When NaW2O6 in I4mm is calculated with r2SCAN+U, the volume is 13.4 A^3/atom.